When Cl6MgRbV [No. 5] is calculated with HSE06, the calculated least direct gap is 3.01 eV.
When AgGaSe2 [P-4m2] is calculated with HSE06, the calculated least direct gap is 0.95 eV and the calculated band gap with spin-orbit coupling is 0.88 eV. Experiment gives AgGaSe2 (I-42d) a band gap of 1.83 eV. Experiment gives AgGaSe2 (chalcopyrite, I-42d) a band gap of 1.83 eV (300 K).
We ran HSE06 on Rb3KCu2F9 [P-3m1] and found that its calculated least direct gap is 1.00 eV.
We ran HSE06 on SnNbF6 [C2/m] and found that its calculated least direct gap is 2.26 eV.
When K2CuBr5 [I4mm] is calculated with HSE06, the calculated least direct gap is 0.81 eV and the calculated band gap with spin-orbit coupling is 0.77 eV.
We ran HSE06 on KLiS [No. 129] and found that its calculated least direct gap is 4.20 eV and its calculated band gap with spin-orbit coupling is 4.13 eV.
We ran HSE06 on C4H18Cl4MnN8O4 [No. 14] and found that its calculated least direct gap is 4.77 eV.
We ran r²SCAN+rVV10 on HRb2SbSn [No. 11] and found that its calculated least direct gap is 0.66 eV and its calculated band gap with spin-orbit coupling is 0.64 eV.
When C16H18BrNO4 [P21] is calculated with HSE06, the calculated least direct gap is 3.34 eV and the calculated band gap with spin-orbit coupling is 3.33 eV.
When Ba4I4Sn [No. 12] is calculated with HSE06, the calculated least direct gap is 0.65 eV, the calculated band gap with spin-orbit coupling is 0.56 eV and the calculated least direct gap with spin-orbit coupling is 0.64 eV.
We ran r²SCAN+rVV10 on LaSe2I2 [P-1] and found that its calculated least direct gap is 1.51 eV and its calculated band gap with spin-orbit coupling is 1.45 eV.
When AuSe2V [No. 194] is calculated with HSE06, the calculated least direct gap is 1.55 eV.